{"compound": "Cu3Ca2O5", "space_group": "#65", "method": "r²SCAN+rVV10", "volume [Å3/atom]": 12}
{"compound": "ErRbS2", "space_group": "#166", "method": "r²SCAN+rVV10", "remark": "4f moments left out", "magnetization M [μB per atom]": 0.0}